Calculations on CuSrF4 [I4/mcm] with r2SCAN+U yield a magnetization M of 0.00 Bohr magnetons per atom.
Calculations on Mn4Na3Te6 [C2/m] with r2SCAN yield a magnetization M of 0.00 Bohr magnetons per atom.
Calculations on Bi4Ba3KO12 [Pmm2] with r2SCAN yield a magnetization M of 0.00 Bohr magnetons per atom.
With r2SCAN+rVV10, we obtain for Ga4SrSe7 [Pc] a magnetization M of 0.00 Bohr magnetons per atom.
Calculations on NbTiB [Cmcm] with r2SCAN yield a magnetization M of 0.00 Bohr magnetons per atom.
Calculations on Al4ZnSr3 [Pmmn] with r2SCAN yield a magnetization M of 0.00 Bohr magnetons per atom.
With r2SCAN, we obtain for Pb2Pu [I4_1/amd] a magnetization M of 0.00 Bohr magnetons per atom.
With r2SCAN, we obtain for NbTi3 [Pmmn] a magnetization M of 0.00 Bohr magnetons per atom.
With r2SCAN+U, we obtain for Ag2Ca4O7 [P2_1/c] a magnetization M of 0.00 Bohr magnetons per atom.
With HSE06+D3, we obtain for BaSeO4 [Pnma] a magnetization M of 0.00 Bohr magnetons per atom.
Calculations on AgScS2 [R3m] with HSE06+D3 yield a magnetization M of 0.00 Bohr magnetons per atom.
Calculations on Bi2RuHf6 [P-62m] with r2SCAN yield a magnetization M of 0.00 Bohr magnetons per atom.
Calculations on Ca4GaSi3 [Pmm2] with r2SCAN yield a magnetization M of 0.00 Bohr magnetons per atom.
With r2SCAN, we obtain for CrV [Pm-3m] a magnetization M of 0.35 Bohr magnetons per atom.
With r2SCAN, we obtain for TaMnCu6S8 [F-43m] a magnetization M of 0.00 Bohr magnetons per atom.
Calculations on Zr3Sc [Pm-3m] with PBEsol yield a magnetization M of 0.00 Bohr magnetons per atom.
Calculations on orthorhombic AlHoO3 with HSE06 (remark: 4f moments left out) yield a magnetization M of 0.00 Bohr magnetons per atom.
With r2SCAN+rVV10, we obtain for La5GaTe4 [I4/m] a magnetization M of 0.00 Bohr magnetons per atom.
Calculations on Na6TeO6 [R-3] with r2SCAN yield a magnetization M of 0.00 Bohr magnetons per atom.
With r2SCAN+rVV10, we obtain for Mo2TaO6 [P4_2/mnm] a magnetization M of 0.00 Bohr magnetons per atom.
Calculations on CoSb2O6 [P-31m] with r2SCAN yield a magnetization M of 0.00 Bohr magnetons per atom.
Calculations on Gd3SbO3 [C2/m] with r2SCAN yield a magnetization M of 0.00 Bohr magnetons per atom.
With r2SCAN, we obtain for TlIr2Sm5 [I4/mcm] (remark: 4f moments left out) a magnetization M of 0.09 Bohr magnetons per atom.
Calculations on PtNiSm2O6 [P2_1/c] with r2SCAN+U (remark: 4f moments left out; the magnetic order is undecided) yield a magnetization M of 0.00 Bohr magnetons per atom.
With r2SCAN, we obtain for LiNbO3-type ZnTiO3 [R3c] a magnetization M of 0.00 Bohr magnetons per atom.
With r2SCAN, we obtain for AgMg8 [I4/mmm] a magnetization M of 0.00 Bohr magnetons per atom.
Calculations on SnIrLu [P-62m] with r2SCAN yield a magnetization M of 0.00 Bohr magnetons per atom.
Calculations on OsTi5 [Cmmm] with r2SCAN yield a magnetization M of 0.00 Bohr magnetons per atom.
Calculations on AuRh2Zr [P4/mmm] with PBEsol yield a magnetization M of 0.00 Bohr magnetons per atom.
With r2SCAN, we obtain for NaCa2LaF8 [I4/mmm] a magnetization M of 0.00 Bohr magnetons per atom.
With r2SCAN+U+rVV10, we obtain for CuMn3Br8 [C2/m] (remark: the magnetic order is undecided) a magnetization M of 0.33 Bohr magnetons per atom.
Calculations on Nb2BS [P63/mmc] with r2SCAN yield a magnetization M of 0.00 Bohr magnetons per atom.